Calculated properties

We ran HSE06 on B on the Zn site in magnesium zinc selenide (MgZnSe₂) (P4̄m2, No. 115) (alloy with ordered site occupancies) (remark: this charge state isn't settled) and found that its d_min(B–Se), q = +1 is 2.12 Å, its off-centre displacement of the B atom at charge +1 is 0.00 Å, its d_min(B–Se), q = -1 is 2.17 Å and its off-centre displacement of the B atom at charge -1 is 1.51 Å.